Simulation summary

Within GGA-PBEsol, Zn2MnBa2As2O2 [I4/mmm] ((001)-plane biaxial strain: -0.5%) (remark: without LO-TO splitting) is found to have an ω_max(Γ) of 385 cm⁻¹.
AlSc2YN4 [Pm] was studied in SevenNet-l3i5 (machine-learned potential) (remark: without LO-TO splitting), where its ω_max(Γ) equals 662 cm⁻¹.
Within r²SCAN, Al2GaBAs4 [R3m] (remark: without LO-TO splitting) is found to have an ω_max(Γ) of 642 cm⁻¹.
Zn2Pt2La [P4/mmm] was studied in GGA-PBEsol (remark: without LO-TO splitting), where its ω_max(Γ) equals 237 cm⁻¹.